Computed values

Task: estimate the GGA-PBE result for BC8 tin.
Answer: energy per atom referenced to the P63/mmc structure 76.69 meV/atom

Task: estimate the RPBE result for hexagonal-diamond Ge in P63/mmc (started as lonsdaleite).
Answer: energy per atom referenced to the P63/mmc structure 6.31 meV/atom

Task: estimate the SCAN result for hcp Ag in P63/mmc (started as hcp) (remark: doubtful: it includes the strain energy of another functional's geometry).
Answer: energy per atom referenced to the P63/mmc structure 1.24 meV/atom

Task: estimate the r2SCAN+rVV10 result for 3C-germanium carbide.
Answer: energy per atom referenced to the P63/mmc structure -504.9 meV/atom

Task: estimate the r²SCAN result for cubic perovskite BZO (initial space group Amm2).
Answer: energy per atom referenced to the P63/mmc structure -65.59 meV/atom

Q: What does PBE+D4 give for CuSe (copper monoselenide) in #186 (remark: doubtful: it includes the strain energy of another functional's geometry)?
A: The energy per atom referenced to the P63/mmc structure is 18.89 meV/atom.

Q: What does LAK give for NiSb in P63/mmc (started as wurtzite) (remark: doubtful: it includes the strain energy of another functional's geometry)?
A: The energy per atom referenced to the P63/mmc structure is 268.9 meV/atom.

Task: estimate the r²SCAN result for MgZn in P-6m2 (remark: doubtful: it includes the strain energy of another functional's geometry).
Answer: energy per atom referenced to the P63/mmc structure 92.40 meV/atom

Task: estimate the GFN1-xTB (tight binding) result for diamond (carbon).
Answer: energy per atom referenced to the P63/mmc structure -212.2 meV/atom

Q: What does SevenNet-l3i5 (machine-learned potential) give for MgO (magnesia) in #223?
A: The energy per atom referenced to the P63/mmc structure is 89.83 meV/atom.

Q: What does DFT-LDA give for rock-salt indium monoselenide in #225 (remark: doubtful: it includes the strain energy of another functional's geometry)?
A: The energy per atom referenced to the P63/mmc structure is 21.30 meV/atom.

Task: estimate the DFT-LDA result for HfN (hafnium mononitride) in #187 (remark: doubtful: it includes the strain energy of another functional's geometry).
Answer: energy per atom referenced to the P63/mmc structure 368.8 meV/atom

Task: estimate the WC result for WC-type niobium mononitride (remark: doubtful: it includes the strain energy of another functional's geometry).
Answer: energy per atom referenced to the P63/mmc structure -21.08 meV/atom

Task: estimate the DFT-LDA result for BN (boron nitride) in #187 (remark: doubtful: it includes the strain energy of another functional's geometry).
Answer: energy per atom referenced to the P63/mmc structure -2.14 meV/atom

Task: estimate the DFT-LDA result for TiAs (titanium arsenide) in #225 (remark: doubtful: it includes the strain energy of another functional's geometry).
Answer: energy per atom referenced to the P63/mmc structure 104.0 meV/atom

Task: estimate the TPSS result for NaS (sodium disulfide) in #221 (remark: doubtful: it includes the strain energy of another functional's geometry).
Answer: energy per atom referenced to the P63/mmc structure 363.6 meV/atom